Simulation summary

[RPBE on rescaled r2SCAN geometries] MoN (space group Pnma), Br trapped at a vacancy of N (remark: not checked against measurements; the small cell strains the interstitial, raising its energy): log₁₀ c_v for 50% Br trapping at 100 °C (c_v in vacancies per host atom) = -48.4, log₁₀ c_v for 50% Br trapping at 400 °C (c_v in vacancies per host atom) = -26.8, log₁₀ c_v for 50% Br trapping at 800 °C (c_v in vacancies per host atom) = -16.8
[r2SCAN+rVV10 on rescaled r2SCAN geometries] orthorhombic rhodium silicide (RhSi) (space group No. 62), one Br atom captured by the Si monovacancy (remark: not checked against measurements; the lowest interstitial has a host atom off its site, which may take a high barrier to reach; the small cell strains the interstitial, raising its energy): log₁₀ c_v for 50% Br trapping at 100 °C (c_v in vacancies per host atom) = -73.5, log₁₀ c_v for 50% Br trapping at 400 °C (c_v in vacancies per host atom) = -40.6, log₁₀ c_v for 50% Br trapping at 800 °C (c_v in vacancies per host atom) = -25.4
[r2SCAN+rVV10 on rescaled r2SCAN geometries] cubic purple plague (AuAl2) (space group No. 225), one Br atom captured by the Al monovacancy (remark: not checked against measurements; the lowest interstitial has a host atom off its site, which may take a high barrier to reach; in the undisturbed crystal it would dissolve less, bind to vacancies much more strongly and perhaps move faster): log₁₀ c_v for 50% Br trapping at 100 °C (c_v in vacancies per host atom) = -35.2, log₁₀ c_v for 50% Br trapping at 400 °C (c_v in vacancies per host atom) = -19.4, log₁₀ c_v for 50% Br trapping at 800 °C (c_v in vacancies per host atom) = -12.0